DFT-HSE06 run on an As vacancy near the interface of Al2O3 on In-terminated InAs(001), 2.0 Å into the InAs from interface 1, the upper cation-terminated (001) face of InAs against Al2O3 (remark: one site in one model; a nearby site is lower; a lower state of another sort isn't counted; includes a wider rearrangement of the stack; the defect moves or rebonds away from this site; this method missed its lab check) finished: Et − Ev (+3/+1), InAs = 0.21 eV